Calculated properties

Formula, Space group, Theory, Remark, Formation energy [eV/atom]
Rb2MgSiS4, I-42m, r²SCAN, -, -1.37
Cu2RaCl6, Immm, PET-MAD-S 1.6 (machine-learned potential), -, -1.38
IrPTe, P2_13, r²SCAN, -, -0.58
MoNbTa, I4/mmm, SevenNet-0 (machine-learned potential), -, -0.15
Ac3O4Br, P4/mmm, r²SCAN+D4, doubtful: it includes the strain energy of another functional's geometry, -3.55
BaSr3ZnAu, Pmm2, HSE06, doubtful: it relaxed to a cell whose proportions differ from the given one's by over 8%, -0.20
AuZrGe2, P4/mmm, r²SCAN, -, -0.36
YNaSSe, Cmmm, HSE06, -, -1.88